DFT-HSE06 predicts that O-site C (C_O) in ZrTi2PdO (space group #140) (substituted fraction x = 1/6) has a substitution energy of 3.18 eV.
DFT-HSE06 predicts that Pt substituting for Au in CaAu4Cd2 (space group I4/mmm) (1 in 16) (remark: doubtful: it includes the strain energy of another functional's geometry) has a substitution energy of -0.26 eV.
DFT-HSE06 predicts that Pt-site Pd (Pd_Pt) in Ba3PtAs4 (space group #12) (substituted fraction x = 1/5) has a substitution energy of 0.13 eV.
DFT-r2SCAN predicts that Mg-site Li (Li_Mg) in MgGd3O (space group #166) (substituted fraction x = 1/6) (remark: doubtful) has a substitution energy of 0.73 eV.